Simulation summary

rhombohedral LiAlS₂ (R3m, rhombohedral) by DFT-PBEsol → volume 17.2 Å³ per atom
monoclinic TaMoS₃Se (Cm, monoclinic), two-dimensional structure, 3 layers by r²SCAN+D3(BJ) (remark: doubtful) → work function φ 5.94 eV
orthorhombic Fe₅Ag₃PtNi (Pmm2, orthorhombic) by GAM → electronic density of states near the Fermi level (within about 0.4 eV) 0.807 states/eV per atom, spin polarisation near the Fermi level -66.78 %, maximum local spin moment 3.031 μB
orthorhombic CaCuBi(010) (Pnma, orthorhombic), 6.9 Å film by DFT-PBEsol → EA 3.62 eV
monoclinic Mg₅Pt₂ (C2/c, monoclinic) by r²SCAN+D3(BJ)+SOC (remark: doubtful: it includes the strain energy of another functional's geometry) → heat of formation -0.62 eV/atom
orthorhombic Ba₂SrAg (Pnma, orthorhombic) by MACE-MPA-0 (machine-learned potential) → heat of formation -0.15 eV/atom
trigonal HfP₂O₆Cl₂ (P-3m1, trigonal) by HSE06+D3 → D_calc 3.743 g/cc, mean NN distance 1.645 Å, cell length a 5.460 Å, unit-cell parameter c 7.001 Å, average distance from Cl to the nearest atom 1.978 Å
Mg2Zn6S7Se (Cm), In substituting for Zn (site 1 of 6), 1 in 12 by SevenNet-l3i5 (machine-learned potential) → substitution energy E_sub 0.71 eV
trigonal InAl₅P₄Sb₂ (P3m1, trigonal), Te-for-Sb substitution (Te_Sb) (next to 1 Al and 3 In), 1 in 6 by DFT-HSE06 (remark: doubtful: it includes the strain energy of another functional's geometry) → substitution energy E_sub 0.07 eV
CsNaHgTe2 (C2/m), neutral Cs vacancy, 30-atom cell by DFT-r2SCAN → total spin moment per cell 0.977 μB, maximum local spin moment 0.082 μB
tetragonal FeAl₃(001) (P4₂/mnm, tetragonal), 15.7 Å film by HSEsol → computed band-gap energy 0.50 eV
orthorhombic In₃As₂Sb(110) (Cmc2₁, orthorhombic), 4.3 Å film by HISS → ionization potential (IP) 5.79 eV
W2Ni5Pt (P-4m2), far pair by DFT-HSE06 (remark: doubtful: the average over energy may be far from the value at the Fermi level itself, and can even change the other way) → electronic density of states near the Fermi level (within about 0.4 eV) 0.296 states/eV per atom
hexagonal BaTiBi₃ (P6₃/mmc, hexagonal) by PET-OMAD-S (machine-learned potential) → heat of formation -0.46 eV/atom
monoclinic TiMnS₄ (P2/m, monoclinic) by DFT (LDA) → electronic density of states near the Fermi level (within about 0.2 eV) 0.314 states/eV per atom, spin polarisation near the Fermi level -26.09 %, maximum local spin moment 2.594 μB
tetragonal V₂Ir₃Al(110) (P4/mmm, tetragonal), 3.9 Å film by r²SCAN+SOC → work function φ 4.85 eV